Task: estimate the LAK with a full core hole on r²SCAN geometries result for an O atom (of a hydroxyl; neighbours Zn at 1.95 Å (which has 4 O), In at 2.11 Å (6 O), In at 2.41 Å (6 O); H at 0.979 Å; 0.98 Å from the defect) at interstitial H (charge +1; as a hydroxyl; nearest metals Zn at 2.3 Å, Zn at 2.5 Å, In at 2.5 Å, In at 2.6 Å and In at 2.8 Å) in amorphous InGaZnO₄ (a-InGaZnO₄) (broadening of 1 eV, energy axis shifted so the ZnO peak matches experiment) (remark: not checked against measurements; a learned potential made the glass).
Answer: O K-edge absorption cross section at the 1st of 3 peaks 1.20 Mb, maximum cross-section σ_max of O K-edge absorption peak 2 of 3 0.82 Mb and peak absorption cross section σ_peak at the oxygen K edge (3rd peak out of 3) 0.60 Mb

Task: estimate the r²SCAN with half a core hole result for an O atom (neighbours Ga at 1.86 Å (which has 4 O), In at 2.09 Å (5 O), In at 2.17 Å (6 O), In at 2.60 Å (6 O)) in amorphous InGaZnO_x (In/Ga/Zn molar ratio 3/1/1) (no defects, quench #3, broadening = 1 eV, energy calibrated to expt. ZnO peak) (remark: not checked against measurements; a learned potential made the glass).
Answer: O K-edge absorption cross section at the 1st of 4 peaks 0.78 Mb, maximum cross-section σ_max of O K-edge absorption peak 2 of 4 1.20 Mb, peak absorption cross section σ_peak at the oxygen K edge (3rd peak out of 4) 0.86 Mb and maximum cross-section of the 4th of 4 peaks in the O K-edge absorption spectrum 0.43 Mb

Task: estimate the r²SCAN with a full core hole result for an O atom (neighbours Zn at 1.97 Å (which has 4 O), Zn at 2.00 Å (4 O), Zn at 2.02 Å (5 O), In at 2.11 Å (6 O)) in amorphous In-Zn oxide (In:Zn = 1:3) (defect-free, quenched sample 1, 1 eV broadening, energy scale calibrated to ZnO's measured peak) (remark: not checked against measurements; a learned potential made the glass).
Answer: O K-edge absorption cross section at the 1st of 4 peaks 0.98 Mb, maximum cross-section σ_max of O K-edge absorption peak 2 of 4 0.83 Mb, peak absorption cross section σ_peak at the oxygen K edge (3rd peak out of 4) 0.47 Mb and maximum cross-section of the 4th of 4 peaks in the O K-edge absorption spectrum 0.48 Mb

Q: What does r²SCAN with a full core hole give for an O atom (neighbours In at 2.13 Å (which has 5 O), In at 2.16 Å (5 O), In at 2.28 Å (6 O), In at 2.42 Å (5 O); 2.72 Å from the defect) at an O vacancy (charge 0; the missing O was bonded to 4 In; nearest metals In at 1.9 Å, In at 2.1 Å, In at 2.3 Å, In at 2.3 Å and In at 3.4 Å) in amorphous InGaZnO_x (In/Ga/Zn molar ratio 10/1/1) (broadening of 1 eV, energy axis shifted so the ZnO peak matches experiment) (remark: not checked against measurements; a learned potential made the glass)?
A: The O K-edge absorption cross section at the 1st of 3 peaks is 0.86 Mb, the maximum cross-section σ_max of O K-edge absorption peak 2 of 3 is 0.83 Mb and the peak absorption cross section σ_peak at the oxygen K edge (3rd peak out of 3) is 0.34 Mb.

Q: What does LAK with a full core hole on r²SCAN geometries give for an O atom (neighbours Ga at 1.85 Å (which has 4 O), Ga at 1.85 Å (5 O), Ga at 2.08 Å (6 O)) in amorphous Ga2O3 (defect-free, quenched sample 1, 1 eV broadening, energy scale calibrated to ZnO's measured peak) (remark: not checked against measurements; a learned potential made the glass)?
A: The O K-edge absorption cross section at the 1st of 3 peaks is 1.49 Mb, the maximum cross-section σ_max of O K-edge absorption peak 2 of 3 is 0.66 Mb and the peak absorption cross section σ_peak at the oxygen K edge (3rd peak out of 3) is 0.39 Mb.

Task: estimate the r²SCAN with half a core hole result for an O atom (neighbours Zn at 1.93 Å (which has 4 O), In at 2.08 Å (5 O), In at 2.19 Å (6 O)) in amorphous InGaZnO_x (In/Ga/Zn molar ratio 5/1/6) (no defects, quench #3, broadening = 1 eV, energy calibrated to expt. ZnO peak) (remark: not checked against measurements; a learned potential made the glass).
Answer: O K-edge absorption cross section at the 1st of 3 peaks 0.77 Mb, maximum cross-section σ_max of O K-edge absorption peak 2 of 3 0.93 Mb and peak absorption cross section σ_peak at the oxygen K edge (3rd peak out of 3) 0.50 Mb